Hf1 O4 Si1 (#141), P_Si–Ti_Hf center, charge -2, spin 1/2, about C1 symmetry, nucleus: P with 3 O at 1.56 to 1.59 Å and 1 Si at 2.30 Å, part of the defect, 2.95 Å from the atom with the most spin; r2SCAN on HSE06 geometries (remark: the isotropic part lacks core polarization); ³¹P isotropic hyperfine interaction a_iso 1.39 MHz; b(³¹P) (A∥ = a + 2b) 1.10 MHz
zinc-blende GaP (F-43m), Si on Ga's site next to a vacancy of Ga, charge 0, spin 1, about Cs symmetry, nucleus: P with 1 Si at 2.23 Å and 2 Ga at 2.38 Å, 3.69 Å from the atom with the most spin; DFT-HSE06 (remark: rough, as it's sensitive to the k-mesh; the isotropic part lacks core polarization); ³¹P isotropic hyperfine interaction a_iso 48.9 MHz; b(³¹P) (A∥ = a + 2b) 9.10 MHz
In1 P1, C_P–P_In center, charge 0, spin 1/2, about Cs symmetry, nucleus: P with 1 P at 2.37 Å and 3 In at 2.60 to 2.67 Å, 3.8 Å from the atom with the most spin, mean of 2 alike; PBEsol on HSE06 geometries (remark: the isotropic part lacks core polarization; in a test radical the isotropic part was over 25% off the all-electron value); ³¹P isotropic hyperfine interaction a_iso 177 MHz; b(³¹P) (A∥ = a + 2b) 18.1 MHz
Ga1 N1, P_N–Be_i center, charge +1, spin 1/2, about Cs symmetry, nucleus: P with 1 Be at 2.09 Å and 4 Ga at 2.24 to 2.26 Å, part of the defect, 2.09 Å from the atom with the most spin; PBEsol on HSE06 geometries (remark: this charge is never the stable one; the isotropic part lacks core polarization; in a test radical the isotropic part was over 25% off the all-electron value); ³¹P isotropic hyperfine interaction a_iso 73.0 MHz; b(³¹P) (A∥ = a + 2b) 4.37 MHz
N2 O1 Si2 (#36), Al_Si–P_Si center, charge +1, spin 1/2, about C1 symmetry, nucleus: P with 1 O at 1.52 Å and 3 N at 1.64 to 1.65 Å, part of the defect, 4.05 Å from the atom with the most spin; DD-PBE0 on HSE06 geometries (remark: the isotropic part lacks core polarization); ³¹P isotropic hyperfine interaction a_iso -0.94 MHz; b(³¹P) (A∥ = a + 2b) 0.41 MHz
4H-SiC, Cl_C–P_C center, 4H polytype, charge -1, spin 1/2, on the hexagonal site of C and the quasi-cubic site of C, about C1 symmetry, nucleus: P with 4 Si at 2.10 to 2.15 Å, part of the defect, 4.85 Å from the atom with the most spin; DD-PBE0 on HSE06 geometries (remark: probably depends on the cell's size; the isotropic part lacks core polarization); ³¹P isotropic hyperfine interaction a_iso -0.86 MHz; b(³¹P) (A∥ = a + 2b) 0.12 MHz